At the r2SCAN+rVV10 level, CuMgGaTe3 (space group Cm, no. 8) shows a net spin moment of 0.00 μB per atom.
At the r²SCAN level, cubic nickel diarsenide shows a net spin moment of 0.00 μB per atom.
According to r2SCANh, Mg16OSe8S7 (space group I-42m, no. 121) has a net spin moment of 0.00 μB per atom.
According to r2SCAN+rVV10, CdAl4P4Se (space group Cm, no. 8) has a net spin moment of 0.00 μB per atom.
At the PBE0 level, MgIrO4 (space group Cmmm, no. 65) shows a net spin moment of 0.17 μB per atom.
At the r²SCAN level, CaNiSi3 (space group Cmmm, no. 65) shows a net spin moment of 0.00 μB per atom.
According to r²SCAN, Gd4Ni2Si2Bi (space group Pnma, no. 62) has a net spin moment of 3.28 μB per atom.
At the optB86b-vdW level, ilmenite-type MgGeO3 (space group R-3) shows a net spin moment of 0.00 μB per atom.